DFT results

InN, P replacing In, charge +2
functional: PBEsol
distance from P to N (the nearest N): 1.72 Å
distance from P to N (the 2nd to 4th nearest N): 1.72 Å

β-Si3N4 (P63/m), P on Si's site, charge -1, P relaxed off the site, like an interstitial beside a vacancy
functional: PBEsol
remark: its small supercell probably lowers the symmetry
distance from P to N (the nearest N among the neighbors of P and of its starting site): 1.73 Å
stretching force constant between P and N (the nearest N among the neighbors of P and of its starting site): 13.4 eV/Å²
distance from P to N (the 2nd to 3rd nearest N among the neighbors of P and of its starting site): 1.77 Å
stretching force constant between P and N (the 2nd to 3rd nearest N among the neighbors of P and of its starting site): 10.0 eV/Å²
distance from P to N (the 4th nearest N among the neighbors of P and of its starting site): 3.22 Å
stretching force constant between P and N (the 4th nearest N among the neighbors of P and of its starting site): -0.7 eV/Å²

wurtzite AlN (P63mc), P on Al's site, charge -2, P relaxed off the site
functional: PBEsol
distance from P to N (the 2 nearest N among the neighbors of P and of its starting site): 1.84 Å
stretching force constant between P and N (the 2 nearest N among the neighbors of P and of its starting site): 9.0 eV/Å²
distance from P to N (the 3rd nearest N among the neighbors of P and of its starting site): 2.62 Å
stretching force constant between P and N (the 3rd nearest N among the neighbors of P and of its starting site): 1.3 eV/Å²
distance from P to N (the 4th nearest N among the neighbors of P and of its starting site): 2.84 Å
stretching force constant between P and N (the 4th nearest N among the neighbors of P and of its starting site): 2.0 eV/Å²

BN (F-43m), interstitial P, charge +3
functional: HSE06
remark: from a small supercell, whose images affect the defect strongly
distance from P to N (the 3 nearest N): 1.67 Å
stretching force constant between P and N (the 3 nearest N): 21.5 eV/Å²
distance from P to N (the 4th nearest N): 1.78 Å
stretching force constant between P and N (the 4th nearest N): 6.9 eV/Å²
distance from P to B (the nearest B): 1.90 Å
stretching force constant between P and B (the nearest B): 12.4 eV/Å²